Task: estimate the DFT-LDA result for the (10-10) surface of eta-MgZn2 (P63/mmc) (8.9 Å film).
Answer: workfunction 3.58 eV